Simulation summary

[HSE06] SnCdLi2S4 (I-42m): computed E_gap = 3.0 eV; vs lab value: SnCdLi2S4 (Pmn21): optical gap = 3.26 eV (diffuse-reflectance spectroscopy)
[HSE06] Ga3Ag2 (P-3m1): computed E_gap = 0.0 eV